Calculated properties

crystal & system & theory & remark & result \\
\hline
2H-MoS₂ & (V_Mo–P_S) defect complex, 2H polytype, at the measured lattice, charge -3, atom: Mo with 5 S at 2.36 to 2.42 Å and 1 P at 2.47 Å, 2.5 Å from the defect & PBEsol ΔSCF on r2SCAN geometries & such values missed their lab check, which had only other elements; an unsure alignment & core-level Mo 3d binding-energy shift (relative to the perfect crystal) -1.81 eV \\
Mo(110)/amorphous Al₂O₃/Mo(110) with an excess of 6.2 O atoms nm⁻² & Mo atom (bonded to 1 O at 2.10 Å, 1 C at 2.28 Å and 8 Mo at 2.61 to 3.26 Å; bonded to the added C; in the electrode's outer plane) at C on O's site (0.9 Å outside the electrode's outer plane) in a stack & r2SCAN ΔSCF & atoms' shifts narrowly missed their lab check; one small model of the interface; the stack has a lower, rebuilt form; includes a wider rearrangement of the stack; atoms move off their sites & core-level Mo 3d binding-energy shift (relative to the same atom without the defect) -0.39 eV \\
Mo(110)/amorphous SiO₂/Mo(110) with an excess of 1.8 O atoms nm⁻² & Mo atom (bonded to 1 Ti at 2.59 Å, 10 Mo at 2.61 to 3.20 Å and 1 Si at 2.88 Å; bonded to the added Ti; in the electrode's outer plane) at Ti on Si's site (2.5 Å into the amorphous SiO2 from the electrode's outer plane) in a stack & LAK ΔSCF on r2SCAN geometries & atoms' shifts narrowly missed their lab check; one small model of the interface; the stack has a lower, rebuilt form; includes a wider rearrangement of the stack & core-level Mo 3d binding-energy shift (relative to the same atom without the defect) -0.26 eV \\